1. NbPdSi (Pnma), +2% uniaxial strain along [100], other dimensions held: WC density of states within about 0.4 eV of the Fermi energy 0.569 states/eV per atom
2. Co6Fe3Al2In (Immm), -1.5% uniaxial strain along [100]: PBEsol+DMFT maximum dynamically screened moment of a d shell in the paramagnetic state 2.549 μ_B, instantaneous d-shell moment (maximum over sites) 2.760 μ_B
3. PdCo2Sn4 (C2/m), +1.6% biaxial strain in the (100) plane: DFT-PBEsol density of states within about 0.2 eV of the Fermi energy 0.679 states/eV per atom, strain energy Es 5.774 meV/atom, half-trace of the in-plane stress tensor (compression negative) 3.013 GPa
4. C7H3AtN4 (P21), at 1.5 GPa: DFT (LDA) hole eff. mass (directional harmonic avg.) 1.006 m0
5. Be4ZnTe5 (I-4m2): mBJ me* 0.40 m0
6. stannite Cu2ZnGeSe4 (I-42m): OFR2 computed energy band gap 0.00 eV; vs experimental value: Cu2ZnGeSe4 (tetragonal): band gap 1.63 eV
7. Ti6RhCu (I4/mmm): DFT-r2SCAN density of states within about 0.4 eV of the Fermi energy 0.985 states/eV per atom
8. W2RuCo5 (Amm2), -3% uniaxial strain along [010]: DFT (LDA) density of states within about 0.2 eV of the Fermi energy 0.849 states/eV per atom, strain energy Es 16.92 meV/atom, σ (uniaxial, tension positive) -16.40 GPa
9. Ca3In2O6 (I4/mmm), at 3 GPa: DFT-r2SCAN a-axis length 4.036 angstrom, lattice parameter c 19.20 angstrom, ρ 4.734 g/cm3, ⟨dNN⟩ 2.110 angstrom, minimum distance from O to its nearest neighbors 2.047 angstrom, maximum first-shell bond length around oxygen 2.142 angstrom
10. CrFe5Al4 (P4/mmm): DFT-PBEsol mean atomic volume 11.3 Å³ per atom
11. Rb3ScF6 (Fm-3m): DFT-PBEsol onset energy of strong light absorption (abs. coeff. 10/μm) 7.429 eV, power reflection coefficient at 589 nm 4.013 %, refractive index n (λ = 589 nm) 1.501, extinction coefficient at 589 nm 0.000, refractive index n (λ = 193 nm) 1.739, extinction coefficient at 193 nm 0.034
12. Bi2FeAlO6 (P4/mmm): vdW-DF2 total magnetic moment per atom 0.43 μB per atom